First-principles data

[hybrid DFT (HSE06)] tungsten tetrachloride (WCl4) (space group P-1): calculated min. direct gap = 1.18 eV
[DFT (r2SCAN)] spinel Cr4InAgS8: electron effective mass m* = 0.24 m0
[DFT (r2SCAN)] RuBaGe3 (space group I4mm): volume-normalised absorption cross-section of a small spherical particle in water over 400–700 nm = 20 μm²/μm³, volume-normalised absorption cross-section of a small spherical particle in water over 700–1350 nm = 4.4 μm²/μm³
[DFT (r2SCAN)] potassium lutetium tungstate (KLuW2O8) (space group C2/c): r2SCAN gap without SOC = 4.00 eV
[DFT (r2SCAN)] InLuO3 (space group P6_3cm): E(VB) − E(VB−1) = 0.00 eV
[DFT (r2SCAN)] In2Ni9Gd (space group P4/mbm): C11 = 260 GPa, C12 = 108 GPa, C13 = 108 GPa, C33 = 229 GPa, C44 = 59.6 GPa, C66 = 87.1 GPa
[r²SCAN+rVV10] K2Se5 (space group C2/m): distance between nearest selenium atoms = 2.37 Å, NN K–Se separation = 3.31 Å
[r²SCAN shifted to the HSE06 gap+SOC] W3Te4Se2 (space group P-6m2): refractive index at 589 nm (E ⊥ c) = 4.42, refractive index at 589 nm for light polarized along c = 3.52
[DFT (r2SCAN)] Ag2PtMg3 (space group P4/mmm): N(EF) with SOC = 0.31 per eV per atom
[DFT (r2SCAN)] ScNi4Ga (space group Cmmm): ρ × λ (worst axis) = 13.6 ×10⁻¹⁶ Ω m²
[DFT (r2SCAN)] Y2Ga9Al (space group P4/mmm): occupation n_4d per Y atom = 2.4, mean energy of the filled yttrium 4d states measured from the Fermi level = -2.78 eV, occupation n_4s per Ga atom = 1.1, mean energy of the filled gallium 4s states measured from the Fermi level = -5.89 eV, occupation n_4p per Ga atom = 1.9, mean energy of the filled gallium 4p states measured from the Fermi level = -3.76 eV
[r²SCAN+SOC] InNaAs2O7 (space group C2/c): VB spin splitting = 0.00 meV, k-linear spin-splitting coefficient of the valence band = 0.00 eV Å, conduction-electron spin splitting = 0.00 meV, conduction-band spin-splitting coefficient α = 0.00 eV Å
[r²SCAN+U] CsTl2NpCl6 (space group P21/c): E_f = -1.90 eV per atom
[DFT (r2SCAN)] Na2MnH9 (space group P-62m): E_f = -0.14 eV per atom
[DFT (r2SCAN)] Na2Au2Si (space group C2/c): interband contribution to ε2 at 3 eV = 6.8, interband contribution to ε2 at 5 eV = 4.2
[r²SCAN+rVV10] HgAg2SI2 (space group Cmc2_1): bulk modulus B0 = 30 GPa
[r²SCAN+U+rVV10] MnSrNa2Cl6 (space group R3): E_above_hull = 46 meV atom⁻¹, ρ = 2.63 g/cm3
[DFT (r2SCAN)] Cu(O2)(SeO3) (space group P21/c): conduction-band effective mass at 9° from [101] = 3.7 m0, conduction-band effective mass at 6° from [10−1] = 7.0 m0, electron effective mass along b = 7.9 m0
[DFT (r2SCAN)] PtRh6 (space group C2/m): reflectance at 450 nm = 77 %, reflectance at 550 nm = 82 %, reflectance at 633 nm = 83 %, reflectance at 650 nm = 83 %
[DFT (r2SCAN)] InNi2Zr2 (space group Cmmm): occupation n_5p per In atom = 2.4, mean energy of the filled indium 5p states measured from the Fermi level = -2.57 eV
[DFT (r2SCAN)] LaRuPN (space group P4/nmm): reflectance at 450 nm = 33 %, reflectance at 550 nm = 34 %, reflectance at 633 nm = 33 %, reflectance at 650 nm = 33 %
[DFT (r2SCAN)] La2O3 (space group R-3): bulk modulus divided by modulus of rigidity = 2.03, longitudinal sound velocity = 5.15 km/s, transverse sound velocity = 2.81 km/s, average sound velocity = 3.13 km/s, Debye characteristic temperature = 350 K, glass limit of κ_lat = 0.84 W/(m K) [experiment: La2O3 (P-3m1): Debye temperature = 433 K]
[DFT (r2SCAN)] ZnNi3YB (space group P6/mmm): average QTAIM charge of Y = 1.69 e, average QTAIM charge of Ni = -0.40 e, average QTAIM charge of Zn = -0.14 e, average QTAIM charge of B = -0.34 e
[r²SCAN+rVV10] C28H24Co2N6O12 (space group P-1): electron effective mass m* = 3.80 m0